Simulation summary

cubic ThFe4P12 [Im-3, cubic]
functional: r2SCAN+SOC
remark: The undoped crystal's own electrons and holes change the coefficient by 10 μV/K or more up to 10¹⁸ per cm³ at 900 K, and the second set's often at heavier doping and lower temperature too. Those values hang on the gap, and on giving electrons and holes the same relaxation time. r2SCAN usually makes a gap too narrow. HSE06 gives these bands a gap of 1.05 eV
number density of carriers of each sign without doping at 600 K: 5.4e+16 cm^-3
number density of carriers of each sign without doping at 900 K: 1.3e+18 cm^-3

orthorhombic GeSeS [Pmm2, orthorhombic]
functional: HSE06+SOC
number density of carriers of each sign without doping at 600 K: 8.1e+15 cm^-3
number density of carriers of each sign without doping at 900 K: 3.1e+17 cm^-3

tetragonal SrCuNb2O6F [I-4m2, tetragonal]
functional: HSE06+SOC
number density of carriers of each sign without doping at 900 K: 1.9e+17 cm^-3

tetragonal Bi2O2Se [I4/mmm, tetragonal]
functional: HSE06+SOC
number density of carriers of each sign without doping at 600 K: 2e+16 cm^-3
number density of carriers of each sign without doping at 900 K: 5.6e+17 cm^-3

WSeS [P-3m1]
functional: HSE06+SOC
number density of carriers of each sign without doping at 900 K: 3.4e+16 cm^-3

rhombohedral Sb2SeS2 [R-3m, rhombohedral]
functional: r2SCAN+SOC
remark: The undoped crystal's own electrons and holes change the coefficient by 10 μV/K or more up to 10¹⁸ per cm³ at 600 K and up to 10¹⁹ at 900 K, and the second set's often at heavier doping and lower temperature too. Those values, of which some even have their sign reversed, hang on the gap, and on giving electrons and holes the same relaxation time. r2SCAN usually makes a gap too narrow. HSE06 gives these bands a gap of 0.76 eV
number density of carriers of each sign without doping at 300 K: 3.6e+14 cm^-3
number density of carriers of each sign without doping at 600 K: 2.9e+17 cm^-3
number density of carriers of each sign without doping at 900 K: 3.8e+18 cm^-3

KCuZrS3 [Cmcm]
functional: HSE06+SOC
number density of carriers of each sign without doping at 900 K: 1.9e+16 cm^-3

hexagonal ZnWN2 [P6_3/mmc, hexagonal]
functional: HSE06+SOC
number density of carriers of each sign without doping at 600 K: 7.4e+15 cm^-3
number density of carriers of each sign without doping at 900 K: 2.9e+17 cm^-3

rhombohedral BiInTe2 [R3m, rhombohedral]
functional: r2SCAN+SOC
remark: The undoped crystal's own electrons and holes change the coefficient by 10 μV/K or more up to 10²⁰ per cm³ at 300 K, up to 10²⁰ at 600 K and up to 10²⁰ at 900 K, and the second set's often at heavier doping and lower temperature too. Those values hang on the overlap, and on giving electrons and holes the same relaxation time. r2SCAN can close a real gap. HSE06 gives these bands no gap
number density of carriers of each sign without doping at 300 K: 3.7e+19 cm^-3
number density of carriers of each sign without doping at 600 K: 6.1e+19 cm^-3
number density of carriers of each sign without doping at 900 K: 1.1e+20 cm^-3

orthorhombic Ge4Se3S [Pmn2_1, orthorhombic]
functional: HSE06+SOC
number density of carriers of each sign without doping at 600 K: 1.7e+15 cm^-3
number density of carriers of each sign without doping at 900 K: 1.3e+17 cm^-3

orthorhombic CaSn4Se5 [Immm, orthorhombic]
functional: r2SCAN+SOC
remark: The undoped crystal's own electrons and holes change the coefficient by 10 μV/K or more up to 10¹⁸ per cm³ at 300 K, up to 10¹⁹ at 600 K and up to 10¹⁹ at 900 K, and the second set's often at heavier doping and lower temperature too. Those values hang on the gap, and on giving electrons and holes the same relaxation time. r2SCAN usually makes a gap too narrow. HSE06 gives these bands a gap of 0.23 eV
number density of carriers of each sign without doping at 300 K: 2.8e+17 cm^-3
number density of carriers of each sign without doping at 600 K: 3.7e+18 cm^-3
number density of carriers of each sign without doping at 900 K: 1.4e+19 cm^-3

monoclinic Ba2Bi2O2S3 [C2/m, monoclinic]
functional: r2SCAN+SOC
number density of carriers of each sign without doping at 900 K: 1.7e+16 cm^-3

tetragonal LaAuSb2 [P4/nmm, tetragonal]
functional: r2SCAN+SOC
remark: The undoped crystal's own electrons and holes change the coefficient by 10 μV/K or more up to 10²¹ per cm³ at 300 K, up to 10²¹ at 600 K and up to 10²¹ at 900 K, and the second set's often at heavier doping and lower temperature too. Those values, of which some even have their sign reversed, hang on the overlap, and on giving electrons and holes the same relaxation time. r2SCAN can close a real gap. HSE06 gives these bands no gap
number density of carriers of each sign without doping at 300 K: 1.1e+21 cm^-3
number density of carriers of each sign without doping at 600 K: 1.2e+21 cm^-3
number density of carriers of each sign without doping at 900 K: 1.2e+21 cm^-3

MoSeS [P-6m2]
functional: HSE06+SOC
number density of carriers of each sign without doping at 600 K: 1e+16 cm^-3
number density of carriers of each sign without doping at 900 K: 4.1e+17 cm^-3

HfNi3 [R-3m]
functional: HSE06+SOC
number density of carriers of each sign without doping at 300 K: 1.1e+21 cm^-3
number density of carriers of each sign without doping at 600 K: 1.1e+21 cm^-3
number density of carriers of each sign without doping at 900 K: 1.2e+21 cm^-3

delafossite AgInO2 [R-3m]
functional: HSE06+SOC
number density of carriers of each sign without doping at 900 K: 7.3e+15 cm^-3